We ran DFT-r2SCAN on wurtzite-type GaN with zinc substituted on 12.5% and zirconium on 12.5% of the cation sites (stress-free, Ga36Zn6Zr6N48 SQS supercell, one configuration) (remark: not checked against measurements) and found that its longitudinal sound speed along c at open circuit is 7.11 km/s.
We ran DFT-PBEsol on wurtzite Al0.75Sc0.25N with P on 2.08% of the anion sites (stress-free, one quasi-random Al36Sc12PN47 cell) and found that its longitudinal sound speed along c at open circuit is 9.01 km/s.
We ran DFT-r2SCAN on the wurtzite polymorph of ZnO with Se substituting for 8.33 of every 100 anions (fully relaxed Zn48O44Se4 supercell) (remark: not checked against measurements) and found that its longitudinal sound speed along c at open circuit is 6.31 km/s.
We ran DFT-r2SCAN on wurtzite ZnO with Be on 4.17% of the cation sites (stress-free, one quasi-random Zn46Be2O48 cell) (remark: not checked against measurements) and found that its longitudinal sound speed along c at open circuit is 6.59 km/s.
We ran r2SCAN+rVV10 on Er-doped wurtzite AlN with Er on 4.17% of cation sites (stress-free, Al46Er2N48 SQS supercell, one configuration) and found that its longitudinal sound speed along c at open circuit is 10.27 km/s.
We ran DFT-r2SCAN on wurtzite GaN with Ca on 16.7% of the cation sites and Sn on 16.7% of the cation sites (stress-free, one quasi-random Ga32Ca8Sn8N48 cell) (remark: not checked against measurements) and found that its longitudinal sound speed along c at open circuit is 6.84 km/s.
When wurtzite-type Al0.75Sc0.25N with magnesium substituted on 4.17% and zirconium on 4.17% of the cation sites (stress-free, Al32Sc12Zr2Mg2N48 SQS supercell, one configuration) is calculated with DFT (LDA), the longitudinal sound speed along c at open circuit is 8.61 km/s.
When wurtzite-type AlN with magnesium substituted on 8.33% and titanium on 8.33% of the cation sites ((0001) film, biaxial strain ε = -3%, one quasi-random cation arrangement in an Al40Mg4Ti4N48 cell) is calculated with r2SCAN+rVV10 (remark: not checked against measurements), the longitudinal sound speed along c at open circuit is 10.97 km/s.
When wurtzite Al0.75Sc0.25N with Hf on 4.17% of the cation sites and C on 4.17% of the anion sites (stress-free, one quasi-random Al34Sc12Hf2C2N46 cell) is calculated with r2SCAN+rVV10, the longitudinal sound speed along c at open circuit is 8.62 km/s.
We ran DFT (LDA) on Ga-doped wurtzite Al0.83Sc0.17N with Ga on 50% of cation sites (stress-free, Ga24Al16Sc8N48 SQS supercell, one configuration) and found that its longitudinal sound speed along c at open circuit is 8.22 km/s.
We ran r2SCAN+rVV10 on Y-doped wurtzite Al0.67Sc0.33N with Y on 2.08% of cation sites (stress-free, Al31Sc16YN48 SQS supercell, one configuration) and found that its longitudinal sound speed along c at open circuit is 8.69 km/s.
We ran DFT (LDA) on wurtzite-type GaN with magnesium substituted on 8.33% and titanium on 8.33% of the cation sites ((0001) film, biaxial strain ε = 0%, one quasi-random cation arrangement in a Ga40Mg4Ti4N48 cell) (remark: not checked against measurements) and found that its longitudinal sound speed along c at open circuit is 7.82 km/s.
When Ga-doped wurtzite Al0.75Sc0.25N with Ga on 16.7% of cation sites (stress-free, Al28Sc12Ga8N48 SQS supercell, one configuration) is calculated with r2SCAN+rVV10, the longitudinal sound speed along c at open circuit is 8.83 km/s.
When wurtzite-type AlN with calcium substituted on 16.7% and hafnium on 16.7% of the cation sites ((0001) film, biaxial strain ε = -3%, one quasi-random cation arrangement in an Al32Ca8Hf8N48 cell) is calculated with DFT-PBEsol (remark: not checked against measurements), the longitudinal sound speed along c at open circuit is 7.65 km/s.
We ran r2SCAN+rVV10 on wurtzite-type GaN with magnesium substituted on 25% and hafnium on 25% of the cation sites (stress-free, Ga24Mg12Hf12N48 SQS supercell, one configuration) (remark: not checked against measurements) and found that its longitudinal sound speed along c at open circuit is 5.87 km/s.
When wurtzite Al0.83Sc0.17N with oxygen substituted on 12.5% of anion sites and a compensating cation-vacancy concentration of 4.17% of cation sites (stress-free, Al38Sc8N42O6 SQS supercell, one configuration) is calculated with DFT-PBEsol, the longitudinal sound speed along c at open circuit is 9.12 km/s.
We ran DFT (LDA) on Y-doped wurtzite AlN with Y on 4.17% of cation sites (stress-free, Al46Y2N48 SQS supercell, one configuration) and found that its longitudinal sound speed along c at open circuit is 10.42 km/s.
When wurtzite-type GaN with magnesium substituted on 4.17% and tin on 4.17% of the cation sites (stress-free, Ga44Mg2Sn2N48 SQS supercell, one configuration) is calculated with DFT-r2SCAN (remark: not checked against measurements), the longitudinal sound speed along c at open circuit is 7.99 km/s.
We ran DFT-r2SCAN on wurtzite AlN with Zn on 16.7% of the cation sites and Hf on 16.7% of the cation sites ((0001) film at +3% biaxial strain, one quasi-random Al32Zn8Hf8N48 cell) (remark: not checked against measurements) and found that its longitudinal sound speed along c at open circuit is 7.17 km/s.
We ran DFT (LDA) on Ga-doped wurtzite Al0.75Sc0.25N with Ga on 25% of cation sites (stress-free, Al24Sc12Ga12N48 SQS supercell, one configuration) and found that its longitudinal sound speed along c at open circuit is 8.37 km/s.
When wurtzite AlN carrying Hf on the cation sublattice at 4.17% site occupancy and C on the anion sublattice at 4.17% site occupancy (stress-free, Al46Hf2C2N46 SQS supercell, one configuration) is calculated with DFT (LDA), the longitudinal sound speed along c at open circuit is 10.09 km/s.
We ran DFT (LDA) on wurtzite Al0.67Sc0.33N with Ca on 8.33% of the cation sites and O on 8.33% of the anion sites (stress-free, one quasi-random Al28Sc16Ca4N44O4 cell) and found that its longitudinal sound speed along c at open circuit is 8.33 km/s.
When Gd-doped wurtzite GaN with Gd on 8.33% of cation sites ((0001) film, biaxial strain ε = -1%, one quasi-random cation arrangement in a Ga44Gd4N48 cell) is calculated with DFT-PBEsol (remark: not checked against measurements), the longitudinal sound speed along c at open circuit is 7.25 km/s.
We ran DFT-r2SCAN on Lu-doped wurtzite Ga0.75Sc0.25N with Lu on 2.08% of cation sites (stress-free, Ga35Sc12LuN48 SQS supercell, one configuration) (remark: not checked against measurements) and found that its longitudinal sound speed along c at open circuit is 7.18 km/s.
We ran DFT-r2SCAN on wurtzite-type GaN with beryllium substituted on 8.33% and germanium on 8.33% of the cation sites (stress-free, Ga40Be4Ge4N48 SQS supercell, one configuration) (remark: not checked against measurements) and found that its longitudinal sound speed along c at open circuit is 8.18 km/s.
When wurtzite Zn0.67Mg0.33O:Y with 12.5% cation-site substitution and 6.25% of cation sites vacant for charge compensation (stress-free, Zn23Mg16Y6O48 SQS supercell, one configuration) is calculated with DFT-PBEsol (remark: not checked against measurements), the longitudinal sound speed along c at open circuit is 5.92 km/s.
We ran DFT-PBEsol on wurtzite AlN with Be on 25% of the cation sites and Si on 25% of the cation sites (stress-free, one quasi-random Al24Be12Si12N48 cell) and found that its longitudinal sound speed along c at open circuit is 11.15 km/s.
When Y-doped wurtzite Ga0.75Sc0.25N with Y on 2.08% of cation sites (stress-free, Ga35Sc12YN48 SQS supercell, one configuration) is calculated with DFT-r2SCAN (remark: not checked against measurements), the longitudinal sound speed along c at open circuit is 7.25 km/s.
We ran r2SCAN+rVV10 on wurtzite AlN co-doped with 2.08% C and 2.08% O on the anion sublattice (fully relaxed Al48CN46O supercell) and found that its longitudinal sound speed along c at open circuit is 10.82 km/s.
We ran DFT (LDA) on La-doped wurtzite Al0.75Sc0.25N with La on 8.33% of cation sites ((0001) film, biaxial strain ε = 0%, one quasi-random cation arrangement in an Al32Sc12La4N48 cell) (remark: not checked against measurements) and found that its longitudinal sound speed along c at open circuit is 8.28 km/s.
We ran DFT-HSE06 on wurtzite AlN carrying Ca on the cation sublattice at 2.08% site occupancy and O on the anion sublattice at 2.08% site occupancy (stress-free, Al47CaN47O SQS supercell, one configuration) and found that its longitudinal sound speed along c at open circuit is 10.95 km/s.
When wurtzite-type ZnO with lithium substituted on 8.33% and boron on 8.33% of the cation sites (stress-free, Zn40Li4B4O48 SQS supercell, one configuration) is calculated with DFT (LDA) (remark: not checked against measurements), the longitudinal sound speed along c at open circuit is 6.44 km/s.